1. Sn$_{2}$Ge$_{3}$ in R3m: PBEsol formation enthalpy 0.04 eV/atom